r2SCAN+rVV10 gives ScCr2Te4 [C2/m] a resistivity times mean free path along worst axis of 68.5 ×10⁻¹⁶ Ω m² and a spin polarisation of current of 100 %.
r2SCAN predicts that tetragonal Rh₄CaAs₃ [P4/mmm, No. 123] has a resistivity times mean free path along worst axis of 28.4 ×10⁻¹⁶ Ω m².
r2SCAN predicts that hexagonal Cu₃Mg₂Y₃ [P6₃/mcm, No. 193] has a resistivity times mean free path along worst axis of 25.7 ×10⁻¹⁶ Ω m² and a spin polarisation of current of 2 %.
r2SCAN gives orthorhombic PtY₂Se [Cmcm, No. 63] a resistivity times mean free path along worst axis of 48.4 ×10⁻¹⁶ Ω m².